Computed values

Zr2S3 (R-3), scandium-for-zirconium substitution (Sc_{Zr}) (site 2 of 3), substitution level 1/16 by HSE06 hybrid DFT => density of electronic states g(E) within roughly 0.4 eV on either side of the Fermi level 0.313 states/eV per atom
Pd3AuSn2Sb6 (R-3), cadmium-for-palladium substitution (Cd_{Pd}), substitution level 1/6 by BLYP => density of electronic states g(E) within roughly 0.4 eV on either side of the Fermi level 0.472 states/eV per atom